| crystal | symmetry | system | method | remark | result |
|---|---|---|---|---|---|
| CF4 adsorbed on Ru(0001), with a quarter layer of O in hcp hollows (2×2) | - | coverage 0.99 per nm², intact | r2SCAN+rVV10 | - | shortest F-Ru bond length between adsorbate and surface 2.69 Å; largest change in C–F bond distance upon adsorption 0.022 Å |
| bare tungsten(110) | - | reaction Mo(C6H6)2 → Mo(C6H6)* + C6H6*, 10 Pa gas pressure, 1.13 nm² cell | transition-state theory on rev-vdW-DF2//r2SCAN+rVV10 | this method missed its lab check on sticking probabilities; a higher saddle may lie on the way; a structure isn't fully relaxed; crowded by its periodic images; the adsorbed molecule has a nearly broken bond; with estimated vibrations | common logarithm of the net per-site reaction rate in s⁻¹ at 150 °C, competition from other reactions ignored -3.1; common logarithm of the net per-site reaction rate in s⁻¹ at 250 °C, competition from other reactions ignored 0.1; common logarithm of the net per-site reaction rate in s⁻¹ at 350 °C, competition from other reactions ignored 2.3; common logarithm of the net per-site reaction rate in s⁻¹ at 450 °C, competition from other reactions ignored 3.3 |
| reaction AlH(dmap)* → AlH* + dmap* on Al/Ni-terminated NiAl(110) | - | dmap: 1-dimethylamino-2-propoxide | r2SCAN+rVV10//rev-vdW-DF2 | the same calculation in rev-vdW-DF2 missed its lab check | forward barrier Ea,fwd, referenced to the adsorbed reactant 1.73 eV |
| gaseous SnMe3F⁺ | - | doublet, cation of: fluorotrimethyltin | ωB97X-D3(BJ) | - | ∠(C–Sn–F)_max 109 ° |
| dehydrated surface of amorphous SiO2 bearing strained, exposed Si centers and 1.4 free OH groups per square nanometer | - | tricarbonyl(trimethylenemethane)ruthenium adsorbed on a full inhibitor layer of aniline (bound by aniline → C6H6N* + H*; 1.4 per nm²), less one molecule per cell,, 10 Pa gas pressure, 1.45 nm² cell | transition-state theory on ωB97M-V//r2SCAN+rVV10 | not checked against measurements; one patch of a glass that a learned potential made; the slab has a lower form; with estimated vibrations | log10 of the fractional coverage of physisorbed or chemisorbed intact molecules in equilibrium with the gas at 250 °C, not counting reactions -7.6 |
| Cl substituting for Al at the coincidence interface of Al3Sc(111) with Si-terminated 3C-SiC(111) | - | one solute atom per 1.16 nm², matched at 4:13 surface cells, rotated by 13.9°, SiC strained by 4.1% and 4.1% | RPBE | the same calculation in r2SCAN missed its lab check; an idealized interface, with no sites tried inside the SiC; the conductor would break within itself first; includes a transfer of charge that parted faces wouldn't have | ΔW_sep per solute atom (Rice-Wang), solute on the SiC fracture surface, negative for embrittlement -1.96 eV |
| monoclinic HfO2 | No. 14 | migration of the Co interstitial, path: the lowest for long-range travel within one plane, charge 0 | DFT-r2SCAN | a rival form or path lies close; the supercell may bias an open shell's anisotropy; not checked against measurements | energy barrier to migration with the cell volume changed hydrostatically by -1.5% 2.301 eV; energy barrier to migration with the cell volume changed hydrostatically by +1.5% 1.988 eV; migration energy at -2% biaxial strain in the (001) plane 2.397 eV; migration energy at +2% biaxial strain in the (001) plane 1.918 eV; hopping barrier at ε = -1% under uniaxial stress σ ∥ [100] 2.181 eV; hopping barrier at ε = +1% under uniaxial stress σ ∥ [100] 2.091 eV |
| (2×1)-reconstructed Ge(100) surface with each dimer atom capped by a single H | - | band of the rock of CH3 bonded to N (the 3rd highest in wavenumber of 3 such; 6 modes per cell) at the reacting site after the step Ge-H* + Hf(NMe2)4 → Ge-Hf(NMe2)3* + HNMe2, 1.3 nm² supercell | r2SCAN+rVV10 | not checked against measurements; this method's intensities are noisy on Si and Ge, and weak ones by twofold or more; the product may have lower forms | infrared band strength per cell for out-of-plane polarisation 5.8 km/mol |
| wurtzite-phase ZnO(0001) hydroxylated to a coverage of 5.6 bridge-bonded OH per nm² | - | reaction Hf(NMe2)4 → Hf(NMe2)3* + NMe2* (with further changes of bonds; Hf(NMe2)4 = tetrakis(dimethylamido)hafnium), 10 Pa gas pressure, 1.08 nm² cell | transition-state theory on rev-vdW-DF2//r2SCAN+rVV10 | this method missed its lab check on sticking probabilities; crowded by its periodic images; includes a rearrangement of the surface; the polar slab has an unscreened field; the saddle may be that of another motion; with estimated vibrations | kB T² d ln k/dT for the reaction from the adsorbed state at 250 °C 0.31 eV; log10 of the forward rate constant from the adsorbed state (s⁻¹) at 250 °C 9.4 |
| amorphous Si3N4 with 4.3 NH2 and 4.3 NH per nm² | - | pivalic acid adsorbed, 1.16 nm² cell | transition-state theory on optB88-vdW//r2SCAN+rVV10 | not checked against measurements; one patch of a glass that a learned potential made; the slab has a lower form | molecular desorption activation energy from the local Arrhenius slope at 250 °C 1.07 eV; common logarithm of k_des in s⁻¹ for the molecularly adsorbed species leaving intact at 150 °C 5.1; common logarithm of k_des in s⁻¹ for the molecularly adsorbed species leaving intact at 250 °C 7.5; common logarithm of k_des in s⁻¹ for the molecularly adsorbed species leaving intact at 350 °C 9.2; common logarithm of k_des in s⁻¹ for the molecularly adsorbed species leaving intact at 450 °C 10.4 |
| an SnS-type monolayer of SnSe | - | uniform polarization reversal at fixed lattice, s is the path length over all atoms | r2SCAN+rVV10 | not checked against measurements | energy at reaction coordinate s = 0.1 Å with respect to the initial structure 9.6 meV per 4-atom cell; energy at reaction coordinate s = 0.19 Å with respect to the initial structure 31.1 meV per 4-atom cell; energy at reaction coordinate s = 0.31 Å with respect to the initial structure 58.6 meV per 4-atom cell; energy at reaction coordinate s = 0.41 Å with respect to the initial structure 66.6 meV per 4-atom cell; energy at reaction coordinate s = 0.57 Å with respect to the initial structure 62.7 meV per 4-atom cell |
| Ru impurity in the bcc-Mo Σ3(110) twist GB | - | area per solute atom of 0.84 nm² | RPBE | the same calculation in r2SCAN missed its lab check | lowest segregation energy, referenced to a substitutional site in bulk Mo (negative values favour segregation) -0.39 eV |